Calculated properties

[GGA-PBEsol] HfPd2O6 (P-31m, no. 162): direction-averaged hole mass m_h (harmonic mean) = 1.377 m₀
[MACE-MPA-0 (machine-learned potential)] NaVCoP2 (I-4m2): Voigt–Reuss–Hill shear modulus = 44.06 GPa, Young's modulus (Voigt–Reuss–Hill average) = 105.6 GPa, second-order elastic constant C11 = 129.4 GPa, second-order elastic constant C12 = 46.65 GPa, second-order elastic constant C13 = 28.68 GPa, second-order elastic constant C33 = 79.26 GPa
[GGA-PBEsol] YScInN3 (Imm2, no. 44), uniaxially strained by -1.5% along [001]: direction-averaged hole mass m_h (harmonic mean) = 0.560 m₀, E(ε) − E(0) = 2.759 meV per atom, stress along the uniaxial loading direction (positive for tension) = -4.525 GPa
[r²SCAN] Bi2MoO6 (I-42m, no. 121): effective mass of electrons = 0.79 m₀
[HSE] Sn2TiTe2Se4 (C2/m, no. 12), biaxial ε_∥ = -2%, (001) plane: DOS within ~0.2 eV of E_F = 0.101 states/eV per atom
[r²SCAN] Nb3Sb2 (R-3m, no. 166), at 2 GPa: DOS within ~0.2 eV of E_F = 0.652 states/eV per atom
[rev-vdW-DF2] SO3 (P21/c), +1% uniaxial strain along [001]: direction-averaged hole mass m_h (harmonic mean) = 3.723 m₀, E(ε) − E(0) = -0.110 meV per atom, stress along the uniaxial loading direction (positive for tension) = 0.194 GPa
[HSE] TiCo2Al5 (P2/m, no. 10): bulk modulus = 137 GPa
[r²SCAN] Ir3Pb7 (Im-3m, no. 229): R at 589 nm = 55.10 %, real part of the complex refractive index at 589 nm = 4.018, extinction coefficient k at 589 nm = 3.259, real part of the complex refractive index at 193 nm = 0.913, extinction coefficient k at 193 nm = 2.376
[TASK] Mg4ZnHgAs4 (P3m1), -4.5% uniaxial strain along [0001]: energy at which optical absorption first reaches 10 per micrometre = 2.242 eV, R at 589 nm = 33.27 %, real part of the complex refractive index at 589 nm = 3.704, extinction coefficient k at 589 nm = 0.273, real part of the complex refractive index at 193 nm = 1.692, extinction coefficient k at 193 nm = 2.683
[r²SCAN] SrIn2CdCl6 (R3, no. 146), in the unit cell of CaIn2CdCl6: calculated band gap = 3.82 eV
[GGA-PBEsol] Zr4Ni4LiAg (P4/mnc, no. 128): DOS within ~0.4 eV of E_F = 0.810 states/eV per atom, total-energy difference E − E(ordered P4/m) = 0.658 meV per atom
[DFT-LDA] CdGa3 (Cmmm, no. 65): DOS within ~0.2 eV of E_F = 0.346 states/eV per atom, average Fermi velocity = 12.04 10⁵ m/s
[DFT-LDA] SrBi2S4 (R-3m, no. 166), R-3m ordered phase, 20% dissimilar pairs: DOS within ~0.4 eV of E_F = 0.553 states/eV per atom
[TM] TiWCo4Ag2 (P-4m2, no. 115) (remark: doubtful: it includes the strain energy of another functional's geometry): formation enthalpy = 0.27 eV/atom
[r²SCAN] Lu2Si2Se7 (C2/m): calculated band gap = 0.88 eV